Simulation summary

According to LDA, TaCu$_2$Al (P4/mmm) (constrained to the TaRh$_2$Al lattice) has an electronic DOS in a window of about ±0.2 eV centered on the Fermi energy of 0.524 states/eV per atom.
According to PET-OMAD-S+D3(BJ) (machine-learned potential), Mg$_2$SCl$_2$ (P-3m1) has a formation energy from the elements of -1.9 eV per atom.
At the PBEsol level, SrCaAu2Al2 (P-3m1) shows an electronic DOS in a window of about ±0.2 eV centered on the Fermi energy of 0.633 states/eV per atom, a G$_H$ of 26.13 GPa, a Young's modulus (Voigt–Reuss–Hill average) of 68.33 GPa, an elastic modulus C$_{11}$ of 118.4 GPa, an elastic modulus C$_{12}$ of 49.96 GPa and an elastic modulus C$_{13}$ of 44.55 GPa.
At the rVV10 level, Cd4BrCl7 (Pm) shows a bulk modulus B of 24 GPa.